HSE06 hybrid DFT run on PdP4F12 (I-43m) finished: calculated E_gap = 6.0 eV
r2SCAN meta-GGA run on Sn2Al2Ti6N3 (R-3m) finished: net spin moment = 0.0 μB/atom
DD-RSH-CAM with spin-orbit coupling run on diarsenic tritelluride (P2_1/c) finished: calculated E_gap = 1.0 eV; vs experiment: band gap = 1.0 eV
a learned potential (on structures that it relaxed and DFT didn't) run on Bi4O7 (P-1), ion: O, by: vacancy, directions: 1 finished: ML-potential V_O hopping barrier E_mig for the easiest percolating pathway = 0.76 eV
r²SCAN+rVV10 run on Ba13B66 (P4/mmm) finished: cell volume per atom = 12 Å3/atom
r²SCANh run on Al8Bi22AgYO48 (P1) finished: E_form = -1.8 eV/atom
r2SCAN meta-GGA run on KNa3Ba4B24Se4 (C2) finished: theoretical density = 3.81 g/cm^3, ΔE vs. competing phases = 33 meV/atom, energy of cohesion = 5.39 eV/atom
r²SCAN+U run on (010) copper(II) tantalate surface (Immm) (remark: may be polar) finished: surface energy = 1.2 J/m2